hexagonal Sc₃Zr (space group P6̄m2), (112̄0) surface plane, 4.9 Å slab by LDA -> DOS near E_F (about ±0.2 eV) 1.698 states/eV per atom
Zr5Ru (space group P4/mmm) by LDA -> DOS near E_F (about ±0.2 eV) 1.067 states/eV per atom
tetragonal Ni₂Si (space group P4/nmm) by HSE03 -> DOS near E_F (about ±0.2 eV) 0.137 states/eV per atom
IrNi5 (space group P-62m) by r2SCAN -> DOS near E_F (about ±0.2 eV) 1.217 states/eV per atom, DOS spin polarization near E_F -73.54 %, maximum local spin moment 0.873 Bohr magnetons
Mo3N2 (space group R-3m) by r2SCAN+rVV10 -> DOS near E_F (about ±0.2 eV) 0.512 states/eV per atom
hexagonal Nb₂IrAl₃ (space group P6₃/mmc), (101̄0) surface plane, 4.5 Å slab by r2SCAN (remark: doubtful) -> DOS near E_F (about ±0.2 eV) 1.130 states/eV per atom
cubic Zr₆In₂N (space group Fm3̄m), (111) surface plane, 10.3 Å slab by r2SCAN -> DOS near E_F (about ±0.2 eV) 1.333 states/eV per atom
tetragonal Co₄Ga₃Al (space group P4/mmm), (110) surface plane, 10.0 Å slab by PBEsol -> DOS near E_F (about ±0.2 eV) 0.630 states/eV per atom
tetragonal YIrPtSi₂ (space group P4/nmm), (100) surface plane, 4.1 Å slab by r2SCAN+D3(BJ)-ATM -> DOS near E_F (about ±0.2 eV) 0.742 states/eV per atom
monoclinic NiCu (space group C2/m), (001) surface plane, 15.4 Å slab by PBEsol -> DOS near E_F (about ±0.2 eV) 1.089 states/eV per atom, maximum local spin moment 0.283 Bohr magnetons
SrLaCo (space group Cmcm), (001) surface, 9.8 Å film by HSE06 -> DOS near E_F (about ±0.2 eV) 0.568 states/eV per atom
Ni2CuAl (space group I4/mmm), (100) surface, 9.3 Å film by PBEsol -> DOS near E_F (about ±0.2 eV) 0.436 states/eV per atom